{"compound": "Al2Se3", "space_group": "No. 156", "system": "neutral point defect v_Se (site 2 of 3), 45-atom supercell, Se-rich conditions", "method": "MACE-MPA-0 (machine-learned potential)", "remark": "doubtful: it includes the strain energy of another functional's geometry", "energy of formation [eV]": 3.02}
{"compound": "SrYPb6", "space_group": "No. 225", "system": "neutral point defect v_Sr, 32-atom cell, chemical potentials of the pure elements", "method": "LAK", "remark": "doubtful: it includes the strain energy of another functional's geometry", "energy of formation [eV]": 1.24}